{"formula": "V7Ir", "sg": "I4/mmm, #139", "case": "neutral vanadium antisite on the Ir site, 32 atoms per supercell", "xc": "PBEsol", "density of states within about 0.4 eV of the Fermi energy [states/eV per atom]": 1.154}
{"formula": "Co3Ni", "sg": "P63/mmc, #194", "case": "H_i× defect, 24 atoms per supercell", "xc": "vdW-DF2", "density of states within about 0.4 eV of the Fermi energy [states/eV per atom]": 0.894, "spin polarization near the Fermi level [%]": -54.19, "total magnetic moment per cell [μB]": 31.86, "maximum local spin moment [μB]": 1.617}
{"formula": "Co4Pt5Ni", "sg": "P4/mmm, #123", "xc": "WC", "density of states within about 0.4 eV of the Fermi energy [states/eV per atom]": 1.238, "spin polarization near the Fermi level [%]": -49.43, "maximum local spin moment [μB]": 1.922}
{"formula": "SrRh6Sb3As", "sg": "P-6m2, #187", "case": "Pt_Rh defect (11-fold site), substitution level 1/18", "xc": "rMGGAC", "density of states within about 0.4 eV of the Fermi energy [states/eV per atom]": 0.457}